DFT results

Formula, Symmetry, Method, Result
Na2Ni7O14, P-1, r²SCAN+U, density 4.23 g/cm³; decomposition energy ΔE_d (compound minus competing phases) 47 meV per atom
Ca4Au5Ge3, Cm, DFT (r2SCAN), density 8.83 g/cm³; decomposition energy ΔE_d (compound minus competing phases) 2 meV per atom; cohesive energy of the solid 3.87 eV atom⁻¹; DOS at E_F 0.35 per eV per atom
monoclinic Y2O2(O2), "C2/m, no. 12", DFT (r2SCAN), density 5.20 g/cm³; decomposition energy ΔE_d (compound minus competing phases) 1 meV per atom; cohesive energy of the solid 6.50 eV atom⁻¹
tetragonal CdSn2As2, "I41/amd, no. 141", DFT (r2SCAN), density 5.53 g/cm³; decomposition energy ΔE_d (compound minus competing phases) 57 meV per atom; cohesive energy of the solid 2.77 eV atom⁻¹; DOS at E_F 0.21 per eV per atom